With PBEsol, we obtain for the (112̄0) surface plane of CdInSbSe [R3m, no. 160] (6.7 Å film) an E_vac − E_CBM of 4.13 eV.
Calculations on the (112̄0) surface plane of Pb₄GeTe₅ [R3̄m, no. 166] (6.7 Å film) with HSE06 yield an E_vac − E_CBM of 4.33 eV.